DFT results

crystal, system, functional, remark, thermochemical threshold energy at 0 K [eV]
gas-phase dissociative ionization e⁻ + SnHEt3 → SnEt3 + H⁺ + 2 e⁻, -, B2GP-PLYP-D3(BJ)//ωB97X-D3(BJ), not checked against measurements, 16.70
gas-phase dissociative electron attachment e⁻ + MnMe(CO) → Mn(CO)⁻ + CH3, -, B2GP-PLYP-D3(BJ)//ωB97X-D3(BJ), not checked against measurements; spin-contaminated; a structure keeps a stray imaginary mode, 1.69
gas-phase EI fragmentation AlBr3(CO) + e⁻ → [AlBr2(CO)]⁺ + Br + 2e⁻, -, ωB97M-V//ωB97X-D3(BJ), not checked against measurements, 11.13
dissociative electron capture by gaseous SbH2(NH2) to give SbH(NH2) + H⁻, -, CCSD(T)//ωB97X-D3(BJ), not checked against measurements, 1.98
the gas-phase ion-pair formation e⁻ + SiFBrI → SiFI⁺ + Br⁻ + e⁻, -, B2GP-PLYP-D3(BJ)//ωB97X-D3(BJ), not checked against measurements, 8.27
reaction LaFCl2(g) + e⁻ → LaCl2⁺(g) + F⁻(g) + e⁻, -, ωB97M-V//ωB97X-D3(BJ), not checked against measurements, 9.40
gas-phase dissociative attachment (e + YH2(OH) → OH + YH2⁻), -, CCSD(T)//ωB97X-D3(BJ), not checked against measurements; spin-contaminated, 4.68
gas-phase reaction e + ScH2(NH2) → ScH(NH2)⁺ + H + 2e with rearrangement of the fragment ion, -, ωB97M-V//ωB97X-D3(BJ), not checked against measurements; a ground state's spin is unsure, 9.47
reaction VOCl(g) + e⁻ → VO⁺(g) + Cl⁻(g) + e⁻, -, PBE0-D3(BJ)//ωB97X-D3(BJ), not checked against measurements, 8.23
gas-phase dissociative electron attachment e⁻ + MgCpH → MgCp + H⁻, -, r2SCAN-D4//ωB97X-D3(BJ), not checked against measurements, 2.22
gas-phase EI fragmentation AlH(NH3) + e⁻ → [Al(NH3)]⁺ + H + 2e⁻, -, ωB97M-V//ωB97X-D3(BJ), not checked against measurements, 7.86
gas-phase dissociative ionization e⁻ + Ir(MeCp)(chd) → Ir(chd)⁺ + MeCp + 2 e⁻, "chd: 1,3-cyclohexadiene", PBE0-D3(BJ)//ωB97X-D3(BJ), not checked against measurements, 11.45
gas-phase ion-pair formation e⁻ + OiPr → MeCHO⁺ + CH3⁻ + e⁻, parent molecule: isopropoxyl radical, ωB97M-V//ωB97X-D3(BJ), not checked against measurements, 10.31
the gas-phase dissociative ionization e⁻ + Si(SiMe3)F2 → Si(SiMe3)F + F⁺ + 2 e⁻, -, ωB97M-V//ωB97X-D3(BJ), not checked against measurements, 22.90
gas-phase EI fragmentation InHBr + e⁻ → [InBr]⁺ + H + 2e⁻, -, r2SCAN-D4//ωB97X-D3(BJ), not checked against measurements, 10.11
the gas-phase dissociative electron attachment e⁻ + Rh(hfac)(cod) → Rh(hfac)⁻ + cod, "cod: 1,5-cyclooctadiene, hfac: hexafluoroacetylacetonato", r2SCAN-D4//ωB97X-D3(BJ), not checked against measurements, 2.23
the gas-phase dissociative electron attachment e⁻ + SiH(NH2)3 → SiH(NH2)2⁻ + NH2, -, CCSD(T)//ωB97X-D3(BJ), not checked against measurements, 3.92
reaction NbH4(g) + e⁻ → NbH3⁺(g) + H⁻(g) + e⁻, -, B2GP-PLYP-D3(BJ)//ωB97X-D3(BJ), not checked against measurements, 10.19
electron-induced ionization and fragmentation of an isolated Rh(OAc) molecule into atomic rhodium and a rearranged OAc⁺ ion (2 outgoing electrons), -, ωB97M-V//ωB97X-D3(BJ), not checked against measurements; a ground state's spin is unsure; an atom's spin-orbit lowering may be too small, 11.46
the gas-phase dissociative ionization e⁻ + SeEtF → SeF⁺ + C2H5 + 2 e⁻, -, B2GP-PLYP-D3(BJ)//ωB97X-D3(BJ), not checked against measurements, 12.37
gas-phase ion-pair formation e⁻ + ZrMe(OMe) → Zr(OMe)⁺ + CH3⁻ + e⁻, -, PBE0-D3(BJ)//ωB97X-D3(BJ), not checked against measurements; a ground state's spin is unsure, 8.82
the gas-phase dissociative ionization e⁻ + SnH2(OH) → SnH2⁺ (as loosely held pieces) + OH + 2 e⁻, -, CCSD(T)//ωB97X-D3(BJ), not checked against measurements, 10.48
gas-phase dissociative ionization e⁻ + BCl2(OPh) → BCl(OPh)⁺ + Cl + 2 e⁻, -, PBE0-D3(BJ)//ωB97X-D3(BJ), not checked against measurements, 11.67
gas-phase ion-pair formation e⁻ + Ta(NEtMe) → Ta⁻ + NEtMe⁺ (rearranged) + e⁻, -, PBE0-D3(BJ)//ωB97X-D3(BJ), not checked against measurements; an atom's spin-orbit lowering may be too small, 8.67